Within DFT (PBE), BaNi2PAs in P4mm is found to have a volume of 19.5 Å³ per atom.
Within PBE+D3(BJ), SnSSe in Cm is found to have a volume of 24.1 Å³ per atom.